Formula, Functional, Remark, Harmonic free energy of adsorption at 10 Pa (200 °C) [eV], Harmonic free energy of adsorption at 10 Pa (300 °C) [eV], Harmonic free energy of adsorption at 10 Pa (400 °C) [eV]
SiH3OCH3 adsorbed on the (10-12) facet of TaSi2 with Si as the terminating layer, optB88-vdW//rev-vdW-DF2, the same calculation in rev-vdW-DF2 missed its lab check on binding energies, 0.18, 0.45, 0.71
AlH2I adsorbed on CoAl(110) exposing both Al and Co atoms, optB88-vdW//rev-vdW-DF2, "the same calculation in rev-vdW-DF2 missed its lab check on binding energies; some starts fell apart, so it may be short-lived", -2.20, -1.95, -1.71
SiI4 adsorbed on Si-terminated tetragonal MoSi2(112), rev-vdW-DF2, "this method missed its lab check on binding energies; an adsorbate has partly split; some starts fell apart, so it may be short-lived", -0.83, -0.58, -0.34
C2H2 adspecies on the Si termination of C54 TiSi2(111), RPBE//rev-vdW-DF2, the same calculation in rev-vdW-DF2 missed its lab check on binding energies, -0.56, -0.30, -0.04
Al(CH3)2Cl adsorbed on W(110), r²SCAN+rVV10//rev-vdW-DF2, "the same calculation in rev-vdW-DF2 missed its lab check on binding energies; some starts fell apart, so it may be short-lived", -1.03, -0.76, -0.48
BH2Cl_ads on rhodium (211), optB88-vdW//rev-vdW-DF2, the same calculation in rev-vdW-DF2 missed its lab check on binding energies, -1.12, -0.86, -0.60
CH3NH2_ads on molybdenum (111), RPBE//rev-vdW-DF2, the same calculation in rev-vdW-DF2 missed its lab check on binding energies, 0.47, 0.70, 0.93
HI adsorbed on the (010) surface of NiSi with mixed Ni/Si termination (lattice parameters b < a < c), rev-vdW-DF2, this method missed its lab check on binding energies, 0.63, 0.85, 1.06
O2 adsorbed on Al/Ir-terminated IrAl(110), r²SCAN+rVV10//rev-vdW-DF2, "the same calculation in rev-vdW-DF2 missed its lab check on binding energies; some starts fell apart, so it may be short-lived", 0.01, 0.25, 0.50
CH3C(CH2)OH_ads on iridium (111), optB88-vdW//rev-vdW-DF2, the same calculation in rev-vdW-DF2 missed its lab check on binding energies, -0.11, 0.18, 0.47
Si-terminated TiSi(210) slab with SiBr3CH3 adsorbed (bulk axes b < c < a), rev-vdW-DF2, this method missed its lab check on binding energies, 0.51, 0.76, 1.01
cyclo[CH(CH2CH3)CH2CH2CH2CH2]* on Si-terminated NiSi2(111), optB88-vdW//rev-vdW-DF2, the same calculation in rev-vdW-DF2 missed its lab check on binding energies, 0.58, 0.83, 1.08